| Compound | System | Theory | Remark | Valence-band splitting Δv(K) between the two highest bands [meV] | Site-averaged interlayer electrostatic potential difference φ_upper − φ_lower [mV] |
|---|---|---|---|---|---|
| AbA BcB-stacked Janus bilayer WSSe (Se-W-S/S-W-Se) | out-of-plane pressure of 2 GPa, stacking labeled bottom to top, anions in uppercase | rev-vdW-DF2 with spin-orbit coupling | not checked against measurements | 113 | -102.2 |